NpRh2Ge2 [#139]
functional: r2SCAN
volume per atom: 17.9 Å³ per atom

Pb4SSe2Te [#123], As_S center, 1 in 4
functional: HSE06
calculated largest E_g near the Fermi energy: 0.384 eV
calculated occupied-unoccupied gap: 0.000 eV

CoAsS [Pmn21], (010) surface, 9.1 Å film
functional: HSE06
remark: doubtful: it includes the strain energy of another functional's geometry
surface energy: 2.05 J/m²

AuTeH [P-1], neutral H vacancy, 36-atom cell, from the pure elements
functional: HSE06+D3(BJ)
remark: doubtful: it includes the strain energy of another functional's geometry
formation energy E_f: 1.55 eV

SiO2 [#72], Se_O center (site 1 of 2), 8.33% Se
functional: HSE06
unit-cell parameter a: 5.417 Å
b: 10.95 Å
lattice parameter c: 8.987 Å
⟨d_NN⟩ (dopant site, 2-fold coordination): 2.213 Å
atomic volume change ΔΩ/Ω_0: 8.783 %

(100) NiCu2Al surface [#119], 7.2 Å film
functional: HSE06
remark: doubtful: it includes the strain energy of another functional's geometry
surface energy: 1.69 J/m²

(110) Co5CuGa4 surface [#123], 8.0 Å film
functional: HSE06
net magnetic moment μ: 0.85 Bohr magnetons per atom

Ti3Nb2Ru5 [P4/mmm]
functional: r2SCAN
volume per atom: 14.9 Å³ per atom

YTi2Rh2 [#139]
functional: r²SCAN+D3(BJ)+SOC
density of states within about 0.4 eV of the Fermi energy: 0.868 states/eV per atom

21R-SiC [R3m], S substituting for C (site 6 of 7), 4.76% S
functional: PBEsol+D3(BJ)
remark: doubtful: the cell isn't fully relaxed
calculated largest E_g near the Fermi energy: 0.942 eV
calculated occupied-unoccupied gap: 0.000 eV
expt.: undoped SiC (21R, R3m): band gap 2.85 eV (77 K, indirect, exciton energy gap, optical absorption)

(110) RuCuGa2 surface [#123], 4.4 Å film
functional: TM
remark: doubtful: it includes the strain energy of another functional's geometry
surface energy: 1.71 J/m²

Sc3RhAl3Si2 [#189], Zn_Al center, 1 in 9
functional: r²SCAN+SOC
remark: doubtful: it includes the strain energy of another functional's geometry
substitution energy: 0.28 eV

BaRhPt2Ga4 [#166]
functional: PBEsol
density of states within about 0.2 eV of the Fermi energy: 0.484 states/eV per atom
Voigt–Reuss–Hill shear modulus: 34.96 GPa
E_Hill: 92.94 GPa
elastic constant C11: 182.4 GPa
elastic constant C12: 88.37 GPa
elastic constant C13: 51.86 GPa

HfS2 [#166], ultrathin sheet, 2 layers
functional: LDA
calculated VBM–CBM gap: 1.04 eV
expt.: HfS2 (P-3m1): band gap 1.96 eV (n-type)

Pd4Ag [Immm]
functional: r2SCAN
unit-cell parameter a: 2.779 Å
b: 3.964 Å
lattice parameter c: 13.94 Å
theoretical density: 11.54 g/cm³
mean nearest-neighbour distance: 2.749 Å
shortest interatomic distance: 2.742 Å

(100) CaRhSb2 surface [#129], 6.5 Å film
functional: HSE06
remark: doubtful: it includes the strain energy of another functional's geometry
surface energy: 0.84 J/m²